DFT results

PBEsol+DMFT gives Sc4Co3Zn [No. 123] a highest long-lived on-site d-electron moment in the paramagnetic (PM) phase of 0.272 μB and a max. instantaneous d moment of 1.453 μB.
PBEsol+DMFT predicts that ScRhCoIn [F-43m] has a highest long-lived on-site d-electron moment in the paramagnetic (PM) phase of 0.213 μB, a max. instantaneous d moment of 1.444 μB and a mass enhancement m*/m of 1.322.
PBEsol+DMFT predicts that Ni substituting for Co in Fe2CoGe [F-43m] (1 in 8) has a highest long-lived on-site d-electron moment in the paramagnetic (PM) phase of 2.487 μB and a max. instantaneous d moment of 2.704 μB.
PBEsol+DMFT gives Ta2Mn3Ni [No. 166] a highest long-lived on-site d-electron moment in the paramagnetic (PM) phase of 0.299 μB, a max. instantaneous d moment of 1.998 μB and a mass enhancement m*/m of 1.297.
PBEsol+DMFT gives a neutral Zn vacancy in CuZn2P2O8 [P-1] (26-atom cell) a highest long-lived on-site d-electron moment in the paramagnetic (PM) phase of 0.239 μB and a max. instantaneous d moment of 0.824 μB.
PBEsol+DMFT gives the (110) Ta3MoSi2 surface [No. 42] (4.3 Å thick) a highest long-lived on-site d-electron moment in the paramagnetic (PM) phase of 0.073 μB, a max. instantaneous d moment of 1.729 μB and a mass enhancement m*/m of 1.022.
PBEsol+DMFT predicts that VS [No. 187] has a highest long-lived on-site d-electron moment in the paramagnetic (PM) phase of 0.293 μB and a max. instantaneous d moment of 1.902 μB.
PBEsol+DMFT gives the neutral gallium vacancy in CrRh6Ga [No. 123] (32-atom supercell) a highest long-lived on-site d-electron moment in the paramagnetic (PM) phase of 1.371 μB and a max. instantaneous d moment of 2.516 μB.
PBEsol+DMFT predicts that TaNb5Al7 [R3m] has a highest long-lived on-site d-electron moment in the paramagnetic (PM) phase of 0.136 μB, a max. instantaneous d moment of 1.753 μB and a mass enhancement m*/m of 1.094.
PBEsol+DMFT gives the (110) ScCoPtGa surface [No. 216] (6.5 Å thick) a highest long-lived on-site d-electron moment in the paramagnetic (PM) phase of 0.604 μB, a max. instantaneous d moment of 1.518 μB and a mass enhancement m*/m of 1.407.
PBEsol+DMFT gives the neutral titanium vacancy in Ti2MnFe [No. 225] (32-atom supercell) a highest long-lived on-site d-electron moment in the paramagnetic (PM) phase of 2.253 μB and a max. instantaneous d moment of 2.810 μB.
PBEsol+DMFT gives a gold dopant on a nickel site in tetrataenite (NiFe) (1 out of 16) a highest long-lived on-site d-electron moment in the paramagnetic (PM) phase of 2.306 μB and a max. instantaneous d moment of 2.619 μB.
PBEsol+DMFT gives the (110) Co2P2O7 surface [No. 12] (5.0 Å thick) a highest long-lived on-site d-electron moment in the paramagnetic (PM) phase of 2.924 μB and a max. instantaneous d moment of 2.938 μB.
PBEsol+DMFT predicts that FeIr6Pt [No. 123] has a highest long-lived on-site d-electron moment in the paramagnetic (PM) phase of 1.175 μB and a max. instantaneous d moment of 2.164 μB.
PBEsol+DMFT gives a (0001) surface slab of Sc3Rh2 (~11 Å thick, outermost Sc replaced by Hf) a highest long-lived on-site d-electron moment in the paramagnetic (PM) phase of 0.023 μB, a max. instantaneous d moment of 1.195 μB and a mass enhancement m*/m of 1.007.
PBEsol+DMFT predicts that TiAu2 [No. 139] has a highest long-lived on-site d-electron moment in the paramagnetic (PM) phase of 0.417 μB, a max. instantaneous d moment of 1.686 μB and a mass enhancement m*/m of 1.472.
PBEsol+DMFT gives the (110) Sn2MnTe4 surface [No. 12] (11.7 Å thick) a highest long-lived on-site d-electron moment in the paramagnetic (PM) phase of 3.848 μB and a max. instantaneous d moment of 3.954 μB.
PBEsol+DMFT gives TiMo6Co [No. 12] a highest long-lived on-site d-electron moment in the paramagnetic (PM) phase of 0.920 μB and a max. instantaneous d moment of 1.767 μB.
PBEsol+DMFT gives a tin dopant on a silicon site in CuSiO3 [No. 51] (doped with 25% tin) (remark: not the ground state) a highest long-lived on-site d-electron moment in the paramagnetic (PM) phase of 0.860 μB and a max. instantaneous d moment of 0.939 μB.
PBEsol+DMFT predicts that MoPO4 [Cmcm] (remark: not the ground state) has a highest long-lived on-site d-electron moment in the paramagnetic (PM) phase of 2.844 μB and a max. instantaneous d moment of 2.990 μB.
PBEsol+DMFT predicts that a neutral Cr vacancy in PdCr2Te4 [I41/amd] (28-atom cell) has a highest long-lived on-site d-electron moment in the paramagnetic (PM) phase of 3.420 μB and a max. instantaneous d moment of 3.632 μB.
PBEsol+DMFT predicts that RhNiZn2 [No. 225] has a highest long-lived on-site d-electron moment in the paramagnetic (PM) phase of 0.069 μB, a max. instantaneous d moment of 1.013 μB and a mass enhancement m*/m of 1.340.
PBEsol+DMFT predicts that BaSrRu2O6 [I-42m] has a highest long-lived on-site d-electron moment in the paramagnetic (PM) phase of 1.132 μB and a max. instantaneous d moment of 1.818 μB.
PBEsol+DMFT predicts that Ca2MnPt4Ga3 [No. 115] has a highest long-lived on-site d-electron moment in the paramagnetic (PM) phase of 3.784 μB and a max. instantaneous d moment of 3.888 μB.
PBEsol+DMFT predicts that a (010) film of RuPdO4 (about 10 Å thick ({110} on the underlying tetragonal axes)) has a highest long-lived on-site d-electron moment in the paramagnetic (PM) phase of 1.657 μB and a max. instantaneous d moment of 2.221 μB.
PBEsol+DMFT gives a titanium dopant on a chromium site in breathing pyrochlore CuInCr4S8 (1 out of 8) a highest long-lived on-site d-electron moment in the paramagnetic (PM) phase of 3.072 μB and a max. instantaneous d moment of 3.302 μB.
PBEsol+DMFT predicts that HfZr2CrN4 [No. 119] has a highest long-lived on-site d-electron moment in the paramagnetic (PM) phase of 3.073 μB and a max. instantaneous d moment of 3.316 μB.
PBEsol+DMFT gives a chlorine dopant on a selenium site (next to 1 Mn and 2 P) in MnPSe4 [No. 12] (1 out of 24) a highest long-lived on-site d-electron moment in the paramagnetic (PM) phase of 2.947 μB and a max. instantaneous d moment of 3.237 μB.
PBEsol+DMFT predicts that WCo5 [No. 189] has a highest long-lived on-site d-electron moment in the paramagnetic (PM) phase of 0.345 μB, a max. instantaneous d moment of 1.502 μB and a mass enhancement m*/m of 1.612.
PBEsol+DMFT predicts that CrPd6Sn [No. 123] has a highest long-lived on-site d-electron moment in the paramagnetic (PM) phase of 4.226 μB and a max. instantaneous d moment of 4.333 μB.
PBEsol+DMFT gives the (10-10) surface of VFeSb [P63/mmc] (11.3 Å film) a highest long-lived on-site d-electron moment in the paramagnetic (PM) phase of 2.517 μB and a max. instantaneous d moment of 2.710 μB.
PBEsol+DMFT gives a chromium dopant on a vanadium site (6-fold site) in Mo2V2STe7 [No. 156] (1 out of 6) a highest long-lived on-site d-electron moment in the paramagnetic (PM) phase of 2.353 μB and a max. instantaneous d moment of 2.919 μB.